Computed values

LDA+U gives a Cd-for-Al substitution in 3C-aluminium nitride (1 out of 27) a net spin moment of the cell of 0.997 μB and a largest spin moment on one atom of 0.113 μB. r2SCAN gives a neutral missing Ge atom (site 2 of 2) in Ge3SiO8 (No. 10) (48-atom supercell) a net spin moment of the cell of 4 μB and a largest spin moment on one atom of 0.661 μB. PBE predicts that a neutral Se antisite on the Sb site (site 1 of 2) in a sheet of GeSb2SeTe3 (28-atom supercell) (remark: doubtful: the moment doesn't fit the electron count, so bands are partly filled on this k-mesh) has a net spin moment of the cell of 0.555 μB and a largest spin moment on one atom of 0.051 μB. r2SCAN gives a B-for-Be substitution in BeTeO4 (No. 82) (1 out of 5) (remark: doubtful) a net spin moment of the cell of 0.259 μB and a largest spin moment on one atom of 0.010 μB. PBE gives a N-for-O substitution in zinc monoxide (No. 44) (doped with 25% nitrogen and biaxially strained by -4.5% in the (110) plane) (remark: doubtful) a net spin moment of the cell of 0.163 μB and a largest spin moment on one atom of 0.029 μB. RPBE gives a N-for-O substitution (site 1 of 3) in MgZnGeO4 (No. 12) (12.5% N doping) a net spin moment of the cell of 1 μB and a largest spin moment on one atom of 0.407 μB. revPBE gives a neutral missing Be atom in Be4TeO7 (No. 216) (48-atom supercell) a net spin moment of the cell of 1.998 μB and a largest spin moment on one atom of 0.181 μB. revPBE predicts that Bi substituting for Se in Zn2SeTe (R3m) (25% Bi) (remark: doubtful) has a net spin moment of the cell of 0.003 μB and a largest spin moment on one atom of 0.001 μB. PBEsol predicts that Cl substituting for O (next to 1 Fe and 2 Sb) in FeSbO4 (Cmmm) (1 in 16) (remark: doubtful) has a net spin moment of the cell of 0.038 μB and a largest spin moment on one atom of 3.640 μB. RPBE gives a neutral missing O atom (2-fold site) in β-manganese(II) pyrovanadate (33-atom supercell) (remark: not the ground state) a net spin moment of the cell of 32 μB and a largest spin moment on one atom of 4.326 μB. PBE gives a Bi-for-Zr substitution (site 1 of 2) in a sheet of Zr2N2ClBr (1 out of 8) (remark: doubtful: the moment doesn't fit the electron count, so bands are partly filled on this k-mesh) a net spin moment of the cell of 0.554 μB and a largest spin moment on one atom of 0.046 μB. PBE+D3(BJ) predicts that a P-for-S substitution (site 5 of 5) in Sn4S7Se (No. 6) (7.14% P doping) (remark: doubtful: the moment doesn't fit the electron count, so bands are partly filled on this k-mesh) has a net spin moment of the cell of 0.624 μB and a largest spin moment on one atom of 0.136 μB.